{"formula": "CdWMoO6", "case": "freestanding sheet", "xc": "r2SCAN", "work function [eV]": 4.70}
{"formula": "clinopyroxene MgGeO3", "sg": "No. 15", "case": "+3.6% uniaxial strain parallel to [001]", "xc": "PBEsol", "hole mass (harmonic mean over directions) [m_e]": 2.071, "energy relative to the unstrained cell [meV/atom]": 8.509, "uniaxial stress, positive in tension [GPa]": 7.269}
{"formula": "atokite (Pd3Sn)", "case": "+1% uniaxial strain parallel to [111]", "observed": "unstrained Pd3Sn (cubic (fcc), Pm-3m): a = 3.97 Å", "xc": "PBEsol", "lattice constant a [Å]": 3.982, "density [g/cm³]": 11.52, "mean distance to the nearest neighbour [Å]": 2.803, "shortest distance from Pd to its first shell of neighbours [Å]": 2.803, "longest distance from Pd to its first shell of neighbours [Å]": 2.828, "mean transverse strain [%]": -0.286}
{"formula": "cubic RbNiF3", "sg": "No. 221", "xc": "PBEsol", "largest spin moment on one atom [μB]": 1.518}
{"formula": "hexagonal WMoAs2I2", "sg": "No. 187", "xc": "rev-vdW-DF2", "volume [Å³ per atom]": 21.3}
{"formula": "tetragonal Eu2CdZn", "sg": "No. 123", "xc": "RPBE", "remark": "doubtful", "density of states within about 0.2 eV of the Fermi level [states/eV per atom]": 0.600, "mean Fermi velocity [10⁵ m/s]": 5.209, "spin polarisation near the Fermi level [%]": -1.07}
{"formula": "tetragonal Cd2SSe", "sg": "No. 115", "case": "(001) biaxial strain, ε_∥ = -3.6%, ε_⊥ = 0", "xc": "Stillinger-Weber (force field)", "energy relative to the unstrained cell [meV/atom]": 30.14, "mean in-plane stress, positive in tension [GPa]": -5.423}
{"formula": "tetragonal Sc2RuAlO6", "sg": "No. 87", "xc": "PBE", "density of states within about 0.2 eV of the Fermi level [states/eV per atom]": 0.434, "spin polarisation near the Fermi level [%]": -95.42, "largest spin moment on one atom [μB]": 0.537}